## K3ReC4N4O2 (space group P-1), neutral vacant O site (Va(O)), 28 atoms per supercell
r²SCAN results
total spin magnetic moment of the cell: 2 μB

## Ti3CrN4 (space group Pmmm), neutral vacant N site (Va(N)) (site 3 of 3), 32 atoms per supercell
HSE06 results
remark: doubtful
total spin magnetic moment of the cell: 8.642 μB